First-principles data

reaction MoH2(cyclo[CCHCHCHCH])(Cp)* → MoH2(Cp)* + cyclo[CCHCHCHCH]* on Mo(111); rev-vdW-DF2; Mo-C distance in the transition state (breaking bond): 2.37 Å; magnitude of the transition state's imaginary frequency (rigid slab): 86 cm-1; net Bader charge on the adsorbate in the transition state: -1.72 e; zero-point correction to the forward barrier: 0.02 eV
reaction Mo(C6H6)* → Mo* + C6H6* on Mo/N-terminated β-Mo2N(001); rev-vdW-DF2 (remark: DFT didn't follow the whole path); Mo-C distance in the transition state (breaking bond): 2.83 Å; magnitude of the transition state's imaginary frequency (rigid slab): 56 cm-1; net Bader charge on the adsorbate in the transition state: -0.71 e; zero-point correction to the forward barrier: -0.08 eV
reaction Mo(Cp)* + H* → Mo* + CpH* on Si-terminated tetragonal MoSi2(112); rev-vdW-DF2 (remark: the saddle is only one stage's, and another may be higher; a much lower path may exist; DFT didn't follow the whole path); Mo-C distance in the transition state (breaking bond): 2.27 Å; C-H distance in the transition state (forming bond): 1.58 Å; magnitude of the transition state's imaginary frequency (rigid slab): 1014 cm-1; net Bader charge on the adsorbate in the transition state: -0.58 e; zero-point correction to the forward barrier: -0.14 eV